Computed values

Ga2 Sn1 Te1 in I-42d, No. 122 was studied in r2SCAN, where its lattice thermal conductivity along the most conductive direction at room temperature (BTE, r2SCAN) equals 9.22 W/mK.
Within r2SCAN, Ag1 Li3 S2 in Ibam, No. 72 is found to have a lattice thermal conductivity along the most conductive direction at room temperature (BTE, r2SCAN) of 3.54 W/mK and a r2SCAN gain in phonon thermal conductivity at room temperature with all elements monoisotopic of 1.6 %.